Simulation summary

At the WC level, the neutral Ta vacancy in rhombohedral HfTaC2 (space group R-3m) (relative to the pure elements, supercell of 28 atoms) (remark: doubtful: it includes the strain energy of another functional's geometry) shows a formation energy of 6.57 eV.

At the DFT-PBEsol level, monoclinic Hf3N4 (space group C2/m) shows a formation energy of -1.74 eV per atom.

At the DFT-PBEsol level, Nb-site Sc in palmierite-type Ba3Nb2O8 (space group R-3m) (1 of 4 replaced) shows a calculated widest gap near the Fermi level of 4.139 eV and a calculated gap between filled and empty levels of 0.000 eV.

According to SCAN+rVV10, a (110) film of Ti5In4 (about 7 Å thick) has a work function of 4.45 eV.

At the MACE-MPA-0 (machine-learned potential) level, monoclinic Li8SrCaBi4 (space group P2/m) shows a volume of 23.8 Å³ per atom.

According to r²SCAN+D3(BJ)-ATM, monoclinic Ti4Zn2AlGa5 (space group Cm) has a density of states within about 0.4 eV of the Fermi level of 0.412 states/eV per atom.

At the DFT-PBEsol level, the (010) orthorhombic In2GaSb3 surface (space group Imm2) (6.8 Å thick film) shows a work function of 4.52 eV.

At the DFT-HSE06 level, monoclinic TaVPt2 (space group C2/m) shows a volume of 15.1 Å³ per atom.

According to DFT-PBEsol, Se-site Sb in monoclinic Bi3SeS3 (space group P21/m) (1 of 4 replaced) has a lattice constant a of 8.768 Å, a lattice constant b of 3.964 Å, a lattice constant c of 11.45 Å, a mean distance from the doped site to its 6 nearest neighbours of 3.070 Å and a change in volume per atom of 1.365 %.

At the PBEsol+DMFT level, tetragonal ScFe4Si2 (space group P42/mnm) shows a largest lasting moment of a d shell in the paramagnet of 0.645 μB and a largest instantaneous moment of a d shell of 1.849 μB.

According to DD-r²SCANH, Bi substituting for Ga in zinc-blende GaN (space group F-43m) (1 in 27) has a calculated gap between filled and empty levels of 1.508 eV.

At the DFT-HSE06 level, the (110) tetragonal Ti3Ni5 surface (space group P4/mmm) (8.7 Å thick film) shows a density of states within about 0.2 eV of the Fermi level of 0.490 states/eV per atom.

According to DFT-r2SCAN, the (100) tetragonal BaGa2Ge2 surface (space group I4/mmm) (17.8 Å thick film) has a work function of 3.72 eV.

At the DFT-HSE06 level, the (11-20) trigonal RuCo2Ag surface (space group P3m1) (5.3 Å thick film) shows a work function of 4.19 eV.

According to DFT-PBEsol, the neutral Li interstitial in trigonal InMnGaF6 (space group P312) (27-atom simulation cell) has a net spin moment of the cell of 14 μB and a largest spin moment on one atom of 4.290 μB.

At the DFT-PBEsol level, the (101) tetragonal Ti4CoBi2 surface (space group I4/mcm) (10.9 Å thick film) shows a density of states within about 0.2 eV of the Fermi level of 1.118 states/eV per atom.

At the DFT-HSE06 level, the (110) cubic Sr2MgZn surface (space group Fm-3m) (11.2 Å thick film) shows a work function of 2.80 eV.

At the PET-MAD-S 1.6 (machine-learned potential) level, Al-site Bi in tetragonal Pt3Al (space group P4/mbm) (1 of 8 replaced) shows a substitution energy of 3.13 eV.

According to DFT-r2SCAN, the (001) orthorhombic TiNi2Cu surface (space group Pmmn) (13.1 Å thick film) has a mean distance to the nearest neighbour of 2.461 Å, a distance between the film's outermost nuclei of 11.36 Å and a shortest distance between two atoms of 2.436 Å.

According to DFT (LDA), the (100) tetragonal Ti2Co2Al surface (space group P4/mbm) (6.8 Å thick film) has a calculated band gap of 0.00 eV.

At the DFT-r2SCAN level, monoclinic PdNi4Cu3 (space group P2/c) shows a lattice constant a of 4.352 Å, a lattice constant b of 5.131 Å and a lattice constant c of 8.375 Å.

At the EV93 level, trigonal ScAl2Si2 (space group P-3m1) shows a density of states within about 0.2 eV of the Fermi level of 0.360 states/eV per atom.

According to DFT-r2SCAN, a neutral Ru vacancy (site 1 of 2) in Ti5Ru4Pd (space group P4/mmm) (40-atom cell, from the pure elements) has a formation energy of 2.90 eV.

According to BEEF-vdW, the (100) surface of Ag2Al (space group C2/c) (7.1 Å film) has a density of states within about 0.2 eV of the Fermi level of 0.278 states/eV per atom.